Computed values

HSE06, on the structure from r2SCAN, of the electrons alone, at long wavelengths gives BaZnO2 (P3_121) a birefringence in HSE06 of 0.009 and a refractive index in HSE06 of 1.897. r2SCAN+U gives Y3CoO6 (Cmc2_1) a formation energy of -3.25 eV/atom.